According to optPBE-vdW, C12H16Cl2CuN4O2 (P-1) (remark: doubtful: it includes the strain energy of another functional's geometry) has a heat of formation of -0.2 eV/atom.
At the PET-OMAD-S (machine-learned potential) level, Pd1 Ti1 Zn6 (C2/m) shows a heat of formation of -0.2 eV/atom.
According to DFT (LDA), Se8 W5 (C2/m) (remark: doubtful: it includes the strain energy of another functional's geometry) has a heat of formation of -0.2 eV/atom.
At the PET-OMat-S (machine-learned potential) level, Co8Ge (I4/mmm) shows a heat of formation of 0.0 eV/atom.
According to DFT-r2SCAN, Au1 Ga6 La1 (P4/mmm) has a heat of formation of -0.5 eV/atom.
According to SevenNet-l3i5 (machine-learned potential), In3 Y3 Zn2 (P-62m) has a heat of formation of -0.5 eV/atom.
According to r2SCAN+rVV10, Al1 Cu1 Mo1 Ni1 (P4mm) (remark: doubtful: it includes the strain energy of another functional's geometry) has a heat of formation of -0.2 eV/atom.
At the DFT (LDA) level, Ge2 Se3 Sn4 Te3 (P2/m) (remark: doubtful: it includes the strain energy of another functional's geometry) shows a heat of formation of -0.3 eV/atom.
At the DFT-r2SCAN level, As3 Cd2 Ge2 K1 (R-3m) shows a heat of formation of 0.0 eV/atom.
At the r2SCAN+rVV10 level, Ba4 Mo2 O7 S1 (C2/m) shows a heat of formation of -2.5 eV/atom.
According to AM05, As4 Hg1 Mg1 Sr2 (I-4m2) (remark: doubtful: it includes the strain energy of another functional's geometry) has a heat of formation of -0.8 eV/atom.
According to DFT-r2SCAN, TiVInC (P63mc) has a heat of formation of -0.6 eV/atom.
At the DFT-r2SCAN level, Zr3Pt (Cmcm) shows a heat of formation of -0.6 eV/atom.
At the DFT-PBEsol level, As1 C2 Mg1 Nb4 (P-6m2) shows a heat of formation of -0.5 eV/atom.
According to revTPSS, double perovskite Sr2AlNbO6 has a heat of formation of -3.0 eV/atom.
At the MACE-MPA-0 (machine-learned potential) level, Cd4 Mg1 O5 (I4/m) shows a heat of formation of -1.5 eV/atom.